Q: What does optB88-vdW//r2SCAN+rVV10 give for the reaction O-H* + InCp → O-In* + CpH (InCp = (cyclopentadienyl)indium) at a full inhibitor layer of (dimethylamino)trimethylsilane (bound by SiMe3(NMe2) + H* → SiC3H9* + C2H7N; 2.5 per nm²), less one molecule per cell, on a-HfO2 slab with 6.7 surface OH per nm² (1.19 nm² cell) (remark: not checked against measurements; one patch of a glass that a learned potential made)?
A: The transition-state energy referenced to the reactants at infinite separation is -0.12 eV, the surface reaction barrier starting from the adsorbed state is 0.75 eV, the ΔE_TS, inhibited minus uninhibited surface, each at its best site is 0.02 eV, the reaction energy to the adsorbed products, relative to the separated reactants is -0.79 eV and the net reaction energy with reactants and products at infinite separation is -0.22 eV.